1. N on O's site with added F near the interface of amorphous SiO2 on amorphous InGaZnO4 (model 2), 1.5 Å into the amorphous InGaZnO4 from interface 1: r²SCAN (remark: one site in one model; includes a wider rearrangement of the stack; not checked against measurements) ΔE of the passivation reaction with F2 molecules as reference, EF = midgap of a-InGaZnO4 (ΔE < 0 exothermic) -2.80 eV, reaction energy for passivating the defect with HF and liberating 1/2 H2, Fermi level at the middle of the amorphous InGaZnO4 band gap (exothermic negative) 0.02 eV